Q: What does r²SCAN give for In2PbICl5 (space group P1, triclinic)?
A: The mean electronic relative permittivity is 3.994 and the long-wavelength refractive index (mean over directions) is 1.998.